Sr2MgAu2Zn in No. 72
functional: DFT-r2SCAN
states at the Fermi level: 0.61 per eV per atom

Zr2MnIr in No. 123
functional: DFT-r2SCAN
log moment slope with log volume: 1.51
hydrostatic bulk modulus: 119 GPa